{"formula": "aqueous cleavage of the Si-N bond of Si(OH)3-N(SiH3)2 (a cluster model of silicon nitride) by HO2⁻ (keeping its O-O bond)", "case": "associative pathway, 3 additional explicit waters, etchant concentration 1 mol/L", "xc": "r2SCAN-D4/SMD//B3LYP-D4", "remark": "this method missed its lab check", "Gibbs energy of the reactant complex relative to the separated reactants (25 °C) [kJ/mol]": -22.7, "Gibbs energy of the first transition state relative to the separated reactants (Si-O forms, 25 °C) [kJ/mol]": 21.3, "Gibbs energy of the first intermediate relative to the separated reactants (adduct, 25 °C) [kJ/mol]": 9.1, "Gibbs energy of the second intermediate relative to the separated reactants (adduct, 25 °C) [kJ/mol]": 45.4, "Gibbs energy of the product complex relative to the separated reactants (25 °C) [kJ/mol]": -32.0}
{"formula": "Ge-Ge bond-breaking attack of NH2O⁻(aq) on the GeH2(GeH3)-GeH3 cluster model of germanium", "case": "3 more waters included explicitly, 1 mol dm⁻³ etchant, proceeds directly with no adduct", "xc": "ωB97M-V/C-PCM//B3LYP-D4", "remark": "this method missed its lab check", "Gibbs energy of the reactant complex relative to the separated reactants (25 °C) [kJ/mol]": 35.6, "Gibbs energy of the intermediate relative to the separated reactants (with the bond broken and a new group on the center, 25 °C) [kJ/mol]": 75.8, "Gibbs energy of the second transition state relative to the separated reactants (H transfer, 25 °C) [kJ/mol]": 113.5, "Gibbs energy of the product complex relative to the separated reactants (25 °C) [kJ/mol]": 38.2}
{"formula": "oxidation of the Ge–Ge bond in the germanium cluster model Ge(GeH3)2F–GeH3 by peracetic acid in aqueous solution", "case": "one-step oxidation, [etchant] = 1 M, 3 extra explicit H2O", "xc": "r2SCAN-D4/SMD//B3LYP-D4", "remark": "this method missed its lab check", "Gibbs energy of the reactant complex relative to the separated reactants (25 °C) [kJ/mol]": 20.7, "Gibbs energy of the transition state relative to the separated reactants (3 Ge-O bonds form, Ge-Ge breaks, O-O breaks and H transfer, 25 °C) [kJ/mol]": 77.5, "Gibbs energy of the product complex relative to the separated reactants (25 °C) [kJ/mol]": -344.8}
{"formula": "breaking of the Si-O bond in a cluster model of SiO2, Si(OSiH3)F2-OSiH3, on reaction with HF2⁻ in the aqueous phase", "case": "associative pathway, 3 additional explicit waters, etchant concentration 1 mol/L", "xc": "DLPNO-CCSD(T)/CBS//B3LYP-D4 plus ωB97M-V/SMD solvation", "remark": "this method missed its lab check", "Gibbs energy of the reactant complex relative to the separated reactants (25 °C) [kJ/mol]": 26.4, "Gibbs energy of the first intermediate relative to the separated reactants (adduct, 25 °C) [kJ/mol]": 6.1, "Gibbs energy of the second transition state relative to the separated reactants (Si-F forms and 3 H transfers, 25 °C) [kJ/mol]": 38.3, "Gibbs energy of the second intermediate relative to the separated reactants (adduct, 25 °C) [kJ/mol]": 5.5, "Gibbs energy of the third intermediate relative to the separated reactants (adduct, 25 °C) [kJ/mol]": 3.4, "Gibbs energy of the third transition state relative to the separated reactants (Si-O breaks, 25 °C) [kJ/mol]": 9.4}
{"formula": "aqueous-phase Si–Cl bond cleavage by H2O in a SiH(SiH3)2–Cl cluster representing silicon after halogen etching", "case": "associative mechanism, in pure water, 3 extra water molecules treated explicitly", "xc": "DLPNO-CCSD(T)/CBS//B3LYP-D4 plus ωB97M-V/SMD solvation", "remark": "this method missed its lab check", "Gibbs energy of the reactant complex relative to the separated reactants (25 °C) [kJ/mol]": 26.2, "Gibbs energy of the intermediate relative to the separated reactants (adduct, 25 °C) [kJ/mol]": 25.9, "Gibbs energy of the second transition state relative to the separated reactants (Si-Cl breaks and H transfer, 25 °C) [kJ/mol]": 36.4, "Gibbs energy of the product complex relative to the separated reactants (25 °C) [kJ/mol]": 17.3}
{"formula": "wet-etch step in which aqueous F⁻ breaks the Si-C bond of the SiC or SiCO model cluster Si(OH)3-CH(SiH3)2", "case": "associative pathway, 3 additional explicit waters, etchant concentration 1 mol/L", "xc": "PBE0-D3(BJ)/SMD//B3LYP-D4", "remark": "this method missed its lab check", "Gibbs energy of the reactant complex relative to the separated reactants (25 °C) [kJ/mol]": 6.6, "Gibbs energy of the first transition state relative to the separated reactants (Si-F forms, 25 °C) [kJ/mol]": 51.1, "Gibbs energy of the intermediate relative to the separated reactants (adduct, 25 °C) [kJ/mol]": 37.1, "Gibbs energy of the second transition state relative to the separated reactants (Si-C breaks and H transfer, 25 °C) [kJ/mol]": 106.2, "Gibbs energy of the product complex relative to the separated reactants (25 °C) [kJ/mol]": -46.4}
{"formula": "P–O cleavage reaction of PH(O)(OCH2CH3)-OCH2CH3 with OH⁻ (solvent: water)", "case": "associative pathway, 3 additional explicit waters, etchant concentration 1 mol/L", "xc": "ωB97M-V/SMD//B3LYP-D4", "remark": "this method missed its lab check", "Gibbs energy of the reactant complex relative to the separated reactants (25 °C) [kJ/mol]": 29.8, "Gibbs energy of the first transition state relative to the separated reactants (P-O forms, 25 °C) [kJ/mol]": 66.4, "Gibbs energy of the intermediate relative to the separated reactants (adduct, 25 °C) [kJ/mol]": 43.6, "Gibbs energy of the second transition state relative to the separated reactants (P-O breaks and 2 H transfers, 25 °C) [kJ/mol]": 52.9, "Gibbs energy of the product complex relative to the separated reactants (25 °C) [kJ/mol]": -67.1}
{"formula": "F⁻-mediated hydrolysis of the Si–O linkage in the SiO2 model compound Si(OH)2F-OSiH3 under aqueous conditions", "case": "associative pathway, 3 additional explicit waters, etchant concentration 1 mol/L", "xc": "DLPNO-CCSD(T)/CBS//B3LYP-D4 plus ωB97M-V/SMD solvation", "remark": "this method missed its lab check", "Gibbs energy of the reactant complex relative to the separated reactants (25 °C) [kJ/mol]": 6.8, "Gibbs energy of the first transition state relative to the separated reactants (Si-O forms, 25 °C) [kJ/mol]": 39.6, "Gibbs energy of the first intermediate relative to the separated reactants (adduct, 25 °C) [kJ/mol]": 39.7, "Gibbs energy of the second intermediate relative to the separated reactants (adduct, 25 °C) [kJ/mol]": 39.3, "Gibbs energy of the third transition state relative to the separated reactants (Si-O breaks and H transfer, 25 °C) [kJ/mol]": 46.4, "Gibbs energy of the product complex relative to the separated reactants (25 °C) [kJ/mol]": 22.3}
{"formula": "Al–N bond cleavage by aqueous HCl in [Al(OH)3–NH2]⁻ (a cluster model of AlN in alkaline solution)", "case": "3 more waters included explicitly, 1 mol dm⁻³ etchant with its components already associated, metal first takes up the new ligand", "xc": "ωB97M-V/C-PCM//B3LYP-D4", "remark": "this method missed its lab check; includes the metal's uptake of water; the metal may hold too few waters", "Gibbs energy of the reactant complex relative to the separated reactants (25 °C) [kJ/mol]": -120.3, "Gibbs energy of the first transition state relative to the separated reactants (Al-Cl forms, 25 °C) [kJ/mol]": -112.5, "Gibbs energy of the intermediate relative to the separated reactants (with the bond whole and a new group other than water on the metal, 25 °C) [kJ/mol]": -122.3, "Gibbs energy of the second transition state relative to the separated reactants (Al-N breaks, 25 °C) [kJ/mol]": -86.7, "Gibbs energy of the product complex relative to the separated reactants (25 °C) [kJ/mol]": -104.3}
{"formula": "aqueous cleavage of the Ge-O bond of Ge(GeH3)3-OH (a cluster model of germanium) by HF2⁻", "case": "associative pathway, 3 additional explicit waters, etchant concentration 1 mol/L", "xc": "LC-ωPBE-D3(BJ)/SMD//B3LYP-D4", "remark": "this method missed its lab check", "Gibbs energy of the reactant complex relative to the separated reactants (25 °C) [kJ/mol]": 20.9, "Gibbs energy of the first transition state relative to the separated reactants (Ge-F forms and 2 H transfers, 25 °C) [kJ/mol]": 52.5, "Gibbs energy of the first intermediate relative to the separated reactants (adduct, 25 °C) [kJ/mol]": 30.6, "Gibbs energy of the second transition state relative to the separated reactants (H transfer, 25 °C) [kJ/mol]": 44.1, "Gibbs energy of the second intermediate relative to the separated reactants (adduct, 25 °C) [kJ/mol]": 43.7, "Gibbs energy of the third transition state relative to the separated reactants (Ge-O breaks and 2 H transfers, 25 °C) [kJ/mol]": 56.7}
{"formula": "wet chemical oxidation of the Ge-Si bond in SiGe (cluster model Ge(SiH3)(OH)2-SiH3) by aqueous H2O2", "case": "stepwise oxidative pathway, 1 M etchant, 3 added explicit waters", "xc": "r2SCAN-D4/SMD//B3LYP-D4", "remark": "this method missed its lab check", "Gibbs energy of the reactant complex relative to the separated reactants (25 °C) [kJ/mol]": 10.1, "Gibbs energy of the first transition state relative to the separated reactants (Si-O forms and 2 H transfers, 25 °C) [kJ/mol]": 64.6, "Gibbs energy of the first intermediate relative to the separated reactants (with the bond whole, 25 °C) [kJ/mol]": 62.8, "Gibbs energy of the second transition state relative to the separated reactants (Ge-Si breaks, 25 °C) [kJ/mol]": 68.3, "Gibbs energy of the second intermediate relative to the separated reactants (with the bond broken and nothing in its place, 25 °C) [kJ/mol]": 32.9, "Gibbs energy of the third transition state relative to the separated reactants (Ge-O forms, O-O breaks and 2 H transfers, 25 °C) [kJ/mol]": 42.8}
{"formula": "the aqueous cleavage of the Si-N bond of Si(OSiH3)3-NHSiH3 (a cluster model of silicon oxynitride) by OH⁻", "case": "3 further explicit waters, etchant at 1 mol/L, associative path", "xc": "ωB97M-V/C-PCM//B3LYP-D4", "remark": "this method missed its lab check", "Gibbs energy of the reactant complex relative to the separated reactants (25 °C) [kJ/mol]": 35.5, "Gibbs energy of the first transition state relative to the separated reactants (Si-O forms, 25 °C) [kJ/mol]": 38.8, "Gibbs energy of the first intermediate relative to the separated reactants (adduct, 25 °C) [kJ/mol]": -5.4, "Gibbs energy of the second transition state relative to the separated reactants (H transfer, 25 °C) [kJ/mol]": 32.4, "Gibbs energy of the second intermediate relative to the separated reactants (adduct, 25 °C) [kJ/mol]": 20.3, "Gibbs energy of the product complex relative to the separated reactants (25 °C) [kJ/mol]": -32.7}